Calculated properties

Calculations on a slab model of the antipolar orthorhombic Pbca HfO₂ (001) surface (free-standing, 6 cation layers) (indexed on a 10.0 × 5.2 × 5.0 Å cell, bare, doped with 1 Si for Hf per 52 Å² cell, dopants in the outermost cation layer) with r²SCAN+rVV10 (remark: this method missed its lab check) yield an E_seg(Si) relative to a mid-film site (negative means segregation is preferred) of -2.612 eV per Si. With PBEsol on r²SCAN+rVV10 geometries, we obtain for a free-standing (0001) film of hexagonal La₂O₃, space group P-3m1, 6 cation layers thick (indexed on a 3.9 × 3.9 × 6.1 Å cell, 2×2 cell, bare, doped with 1 Si for La and 1 N for O per 53 Å² cell, dopants in the second cation layer) (remark: the same calculation in r2SCAN+rVV10 missed its lab check) an E_seg(Si) relative to a mid-film site (negative means segregation is preferred) of -0.137 eV per Si.